compound & space group & system & theory & result & measured \\
\hline
LaPd$_3$Pt$_2$ & #191 & element: La & PET-MAD, harmonic (on a structure that the potential relaxed and DFT didn't) & wavenumber of the lowest-lying q = 0 optical phonon computed with an ML potential (negative for an unstable mode) 47 cm-1; ML-potential frequency of the top Gamma-point phonon excluding the LO shift 254 cm-1; lowest phonon frequency at cell-doubling wavevectors from a machine-learning potential (negative if imaginary) 7 cm-1; largest imaginary phonon frequency from a machine-learning potential (given as negative, 0 if none) 0 cm-1; upper limit of the phonon spectrum predicted by an ML potential 264 cm-1; average vibrational frequency calculated with a machine-learned force field 116 cm-1 & - \\
orthorhombic iridium monosilicide & - & - & a learned potential, harmonic, on a structure that the potential relaxed and DFT didn't & wavenumber of the lowest-lying q = 0 optical phonon computed with an ML potential (negative for an unstable mode) 90 cm-1; ML-potential frequency of the top Gamma-point phonon excluding the LO shift 432 cm-1; lowest phonon frequency at cell-doubling wavevectors from a machine-learning potential (negative if imaginary) 46 cm-1; largest imaginary phonon frequency from a machine-learning potential (given as negative, 0 if none) -25 cm-1; upper limit of the phonon spectrum predicted by an ML potential 462 cm-1 & - \\
tin monosulfide & #11 & - & PET-MAD, harmonic, on a structure that the potential relaxed and DFT didn't & wavenumber of the lowest-lying q = 0 optical phonon computed with an ML potential (negative for an unstable mode) 49 cm-1; ML-potential frequency of the top Gamma-point phonon excluding the LO shift 243 cm-1; lowest phonon frequency at cell-doubling wavevectors from a machine-learning potential (negative if imaginary) 34 cm-1; largest imaginary phonon frequency from a machine-learning potential (given as negative, 0 if none) 0 cm-1; upper limit of the phonon spectrum predicted by an ML potential 288 cm-1; average vibrational frequency calculated with a machine-learned force field 141 cm-1 & - \\
Sr2InN & Cmcm & - & PET-OMAD, harmonic (on a structure that the potential relaxed and DFT didn't) & wavenumber of the lowest-lying q = 0 optical phonon computed with an ML potential (negative for an unstable mode) 45 cm-1; ML-potential frequency of the top Gamma-point phonon excluding the LO shift 407 cm-1; lowest phonon frequency at cell-doubling wavevectors from a machine-learning potential (negative if imaginary) -26 cm-1; largest imaginary phonon frequency from a machine-learning potential (given as negative, 0 if none) -26 cm-1; upper limit of the phonon spectrum predicted by an ML potential 407 cm-1 & - \\
CuAuTe & #216 & element: Te & a learned potential, harmonic, on a structure that the potential relaxed and DFT didn't & wavenumber of the lowest-lying q = 0 optical phonon computed with an ML potential (negative for an unstable mode) 69 cm-1; ML-potential frequency of the top Gamma-point phonon excluding the LO shift 152 cm-1; lowest phonon frequency at cell-doubling wavevectors from a machine-learning potential (negative if imaginary) -21 cm-1; largest imaginary phonon frequency from a machine-learning potential (given as negative, 0 if none) -21 cm-1; upper limit of the phonon spectrum predicted by an ML potential 176 cm-1 & - \\
CaMg$_4$Ag$_2$Ge$_2$ & #123 & element: Ca & a learned potential, harmonic, on a structure that the potential relaxed and DFT didn't & wavenumber of the lowest-lying q = 0 optical phonon computed with an ML potential (negative for an unstable mode) 85 cm-1; ML-potential frequency of the top Gamma-point phonon excluding the LO shift 290 cm-1; lowest phonon frequency at cell-doubling wavevectors from a machine-learning potential (negative if imaginary) 35 cm-1; largest imaginary phonon frequency from a machine-learning potential (given as negative, 0 if none) 0 cm-1; upper limit of the phonon spectrum predicted by an ML potential 319 cm-1; average vibrational frequency calculated with a machine-learned force field 159 cm-1 & - \\
KNa5P2O8 & C2 & - & PET-MAD, harmonic, on a structure that the potential relaxed and DFT didn't & wavenumber of the lowest-lying q = 0 optical phonon computed with an ML potential (negative for an unstable mode) 40 cm-1; ML-potential frequency of the top Gamma-point phonon excluding the LO shift 1059 cm-1; lowest phonon frequency at cell-doubling wavevectors from a machine-learning potential (negative if imaginary) -33 cm-1; largest imaginary phonon frequency from a machine-learning potential (given as negative, 0 if none) -33 cm-1; upper limit of the phonon spectrum predicted by an ML potential 1085 cm-1 & - \\
LiBH4 & I-4 & - & a learned potential, harmonic, on a structure that the potential relaxed and DFT didn't & wavenumber of the lowest-lying q = 0 optical phonon computed with an ML potential (negative for an unstable mode) 89 cm-1; ML-potential frequency of the top Gamma-point phonon excluding the LO shift 2454 cm-1; lowest phonon frequency at cell-doubling wavevectors from a machine-learning potential (negative if imaginary) -165 cm-1; largest imaginary phonon frequency from a machine-learning potential (given as negative, 0 if none) -165 cm-1; upper limit of the phonon spectrum predicted by an ML potential 2483 cm-1 & - \\
LiYPd$_2$Bi$_2$ & #194 & - & a learned potential, harmonic, on a structure that the potential relaxed and DFT didn't & wavenumber of the lowest-lying q = 0 optical phonon computed with an ML potential (negative for an unstable mode) 21 cm-1; ML-potential frequency of the top Gamma-point phonon excluding the LO shift 308 cm-1; lowest phonon frequency at cell-doubling wavevectors from a machine-learning potential (negative if imaginary) 14 cm-1; largest imaginary phonon frequency from a machine-learning potential (given as negative, 0 if none) 0 cm-1; upper limit of the phonon spectrum predicted by an ML potential 308 cm-1; average vibrational frequency calculated with a machine-learned force field 128 cm-1 & - \\
ordered LaIn$_{0.25}$Al$_{0.75}$ & #38 & - & PET-MAD, harmonic (on a structure that the potential relaxed and DFT didn't) & wavenumber of the lowest-lying q = 0 optical phonon computed with an ML potential (negative for an unstable mode) 63 cm-1; ML-potential frequency of the top Gamma-point phonon excluding the LO shift 286 cm-1; lowest phonon frequency at cell-doubling wavevectors from a machine-learning potential (negative if imaginary) 49 cm-1; largest imaginary phonon frequency from a machine-learning potential (given as negative, 0 if none) 0 cm-1; upper limit of the phonon spectrum predicted by an ML potential 287 cm-1; average vibrational frequency calculated with a machine-learned force field 130 cm-1 & - \\
W$_3$BTe$_3$ & #176 & element: Te & a learned potential, harmonic, on a structure that the potential relaxed and DFT didn't & wavenumber of the lowest-lying q = 0 optical phonon computed with an ML potential (negative for an unstable mode) 53 cm-1; ML-potential frequency of the top Gamma-point phonon excluding the LO shift 595 cm-1; lowest phonon frequency at cell-doubling wavevectors from a machine-learning potential (negative if imaginary) 30 cm-1; largest imaginary phonon frequency from a machine-learning potential (given as negative, 0 if none) 0 cm-1; upper limit of the phonon spectrum predicted by an ML potential 612 cm-1; average vibrational frequency calculated with a machine-learned force field 185 cm-1 & - \\
Na$_2$AuSb & #63 & element: Na & PET-OMAD, harmonic (on a structure that the potential relaxed and DFT didn't) & wavenumber of the lowest-lying q = 0 optical phonon computed with an ML potential (negative for an unstable mode) 44 cm-1; ML-potential frequency of the top Gamma-point phonon excluding the LO shift 198 cm-1; lowest phonon frequency at cell-doubling wavevectors from a machine-learning potential (negative if imaginary) 29 cm-1; largest imaginary phonon frequency from a machine-learning potential (given as negative, 0 if none) 0 cm-1; upper limit of the phonon spectrum predicted by an ML potential 201 cm-1; average vibrational frequency calculated with a machine-learned force field 110 cm-1 & - \\
potassium iodate & #146 & - & a learned potential, harmonic, on a structure that the potential relaxed and DFT didn't & wavenumber of the lowest-lying q = 0 optical phonon computed with an ML potential (negative for an unstable mode) -18 cm-1; ML-potential frequency of the top Gamma-point phonon excluding the LO shift 823 cm-1; lowest phonon frequency at cell-doubling wavevectors from a machine-learning potential (negative if imaginary) 13 cm-1; largest imaginary phonon frequency from a machine-learning potential (given as negative, 0 if none) -18 cm-1; upper limit of the phonon spectrum predicted by an ML potential 834 cm-1 & - \\
Sr$_6$In$_4$Ge & #123 & - & a learned potential, harmonic, on a structure that the potential relaxed and DFT didn't & wavenumber of the lowest-lying q = 0 optical phonon computed with an ML potential (negative for an unstable mode) -22 cm-1; ML-potential frequency of the top Gamma-point phonon excluding the LO shift 136 cm-1; lowest phonon frequency at cell-doubling wavevectors from a machine-learning potential (negative if imaginary) -37 cm-1; largest imaginary phonon frequency from a machine-learning potential (given as negative, 0 if none) -37 cm-1; upper limit of the phonon spectrum predicted by an ML potential 143 cm-1 & - \\
RbTlP$_2$Se$_6$ & #44 & element: Tl & a learned potential, harmonic, on a structure that the potential relaxed and DFT didn't & wavenumber of the lowest-lying q = 0 optical phonon computed with an ML potential (negative for an unstable mode) 25 cm-1; ML-potential frequency of the top Gamma-point phonon excluding the LO shift 511 cm-1; lowest phonon frequency at cell-doubling wavevectors from a machine-learning potential (negative if imaginary) 5 cm-1; largest imaginary phonon frequency from a machine-learning potential (given as negative, 0 if none) 0 cm-1; upper limit of the phonon spectrum predicted by an ML potential 523 cm-1; average vibrational frequency calculated with a machine-learned force field 162 cm-1 & - \\
NaAuF4 & I4/mcm & element: Na & a learned potential, harmonic, on a structure that the potential relaxed and DFT didn't & wavenumber of the lowest-lying q = 0 optical phonon computed with an ML potential (negative for an unstable mode) 58 cm-1; ML-potential frequency of the top Gamma-point phonon excluding the LO shift 609 cm-1; lowest phonon frequency at cell-doubling wavevectors from a machine-learning potential (negative if imaginary) 49 cm-1; largest imaginary phonon frequency from a machine-learning potential (given as negative, 0 if none) 0 cm-1; upper limit of the phonon spectrum predicted by an ML potential 657 cm-1; average vibrational frequency calculated with a machine-learned force field 267 cm-1 & - \\
PtS-type platinum(II) oxide & - & - & PET-MAD, harmonic (on a structure that the potential relaxed and DFT didn't) & wavenumber of the lowest-lying q = 0 optical phonon computed with an ML potential (negative for an unstable mode) 147 cm-1; ML-potential frequency of the top Gamma-point phonon excluding the LO shift 677 cm-1; lowest phonon frequency at cell-doubling wavevectors from a machine-learning potential (negative if imaginary) 54 cm-1; largest imaginary phonon frequency from a machine-learning potential (given as negative, 0 if none) 0 cm-1; upper limit of the phonon spectrum predicted by an ML potential 683 cm-1; average vibrational frequency calculated with a machine-learned force field 370 cm-1 & highest zone-centre phonon = 657 cm⁻¹ (B1g, highest of Raman-active modes only, Raman scattering) \\
YNi$_2$Ir$_3$ & #191 & element: Y & a learned potential, harmonic, on a structure that the potential relaxed and DFT didn't & wavenumber of the lowest-lying q = 0 optical phonon computed with an ML potential (negative for an unstable mode) 53 cm-1; ML-potential frequency of the top Gamma-point phonon excluding the LO shift 308 cm-1; lowest phonon frequency at cell-doubling wavevectors from a machine-learning potential (negative if imaginary) 31 cm-1; largest imaginary phonon frequency from a machine-learning potential (given as negative, 0 if none) 0 cm-1; upper limit of the phonon spectrum predicted by an ML potential 330 cm-1; average vibrational frequency calculated with a machine-learned force field 157 cm-1 & - \\
BaPd$_2$Sb$_2$ & #139 & element: Sb & a learned potential, harmonic, on a structure that the potential relaxed and DFT didn't & wavenumber of the lowest-lying q = 0 optical phonon computed with an ML potential (negative for an unstable mode) -36 cm-1; ML-potential frequency of the top Gamma-point phonon excluding the LO shift 176 cm-1; lowest phonon frequency at cell-doubling wavevectors from a machine-learning potential (negative if imaginary) -31 cm-1; largest imaginary phonon frequency from a machine-learning potential (given as negative, 0 if none) -36 cm-1; upper limit of the phonon spectrum predicted by an ML potential 176 cm-1 & - \\
LiPdH$_2$ & #123 & - & PET-MAD, harmonic (on a structure that the potential relaxed and DFT didn't) & wavenumber of the lowest-lying q = 0 optical phonon computed with an ML potential (negative for an unstable mode) 228 cm-1; ML-potential frequency of the top Gamma-point phonon excluding the LO shift 1594 cm-1; lowest phonon frequency at cell-doubling wavevectors from a machine-learning potential (negative if imaginary) 71 cm-1; largest imaginary phonon frequency from a machine-learning potential (given as negative, 0 if none) 0 cm-1; upper limit of the phonon spectrum predicted by an ML potential 1654 cm-1; average vibrational frequency calculated with a machine-learned force field 551 cm-1 & - \\
Ag$_2$PtBr$_6$ & #147 & element: Br & PET-MAD, harmonic (on a structure that the potential relaxed and DFT didn't) & wavenumber of the lowest-lying q = 0 optical phonon computed with an ML potential (negative for an unstable mode) 14 cm-1; ML-potential frequency of the top Gamma-point phonon excluding the LO shift 225 cm-1; lowest phonon frequency at cell-doubling wavevectors from a machine-learning potential (negative if imaginary) 8 cm-1; largest imaginary phonon frequency from a machine-learning potential (given as negative, 0 if none) 0 cm-1; upper limit of the phonon spectrum predicted by an ML potential 230 cm-1; average vibrational frequency calculated with a machine-learned force field 105 cm-1 & - \\
lithium tetrafluoroaluminate & #14 & - & a learned potential, harmonic, on a structure that the potential relaxed and DFT didn't & wavenumber of the lowest-lying q = 0 optical phonon computed with an ML potential (negative for an unstable mode) 92 cm-1; ML-potential frequency of the top Gamma-point phonon excluding the LO shift 729 cm-1; lowest phonon frequency at cell-doubling wavevectors from a machine-learning potential (negative if imaginary) 85 cm-1; largest imaginary phonon frequency from a machine-learning potential (given as negative, 0 if none) 0 cm-1; upper limit of the phonon spectrum predicted by an ML potential 833 cm-1; average vibrational frequency calculated with a machine-learned force field 370 cm-1 & - \\
Mg$_2$InB$_3$ & #187 & element: In, at: M & a learned potential, harmonic, on a structure that the potential relaxed and DFT didn't & wavenumber of the lowest-lying q = 0 optical phonon computed with an ML potential (negative for an unstable mode) -97 cm-1; ML-potential frequency of the top Gamma-point phonon excluding the LO shift 720 cm-1; lowest phonon frequency at cell-doubling wavevectors from a machine-learning potential (negative if imaginary) -97 cm-1; largest imaginary phonon frequency from a machine-learning potential (given as negative, 0 if none) -97 cm-1; upper limit of the phonon spectrum predicted by an ML potential 847 cm-1; ω$_{min}$(M) (MLIP, negative if imaginary) 32 cm-1 & - \\
Ge$_4$Ir$_2$S$_5$ & #36 & - & a learned potential, harmonic, on a structure that the potential relaxed and DFT didn't & wavenumber of the lowest-lying q = 0 optical phonon computed with an ML potential (negative for an unstable mode) 72 cm-1; ML-potential frequency of the top Gamma-point phonon excluding the LO shift 413 cm-1; lowest phonon frequency at cell-doubling wavevectors from a machine-learning potential (negative if imaginary) 35 cm-1; largest imaginary phonon frequency from a machine-learning potential (given as negative, 0 if none) 0 cm-1; upper limit of the phonon spectrum predicted by an ML potential 413 cm-1; average vibrational frequency calculated with a machine-learned force field 238 cm-1 & - \\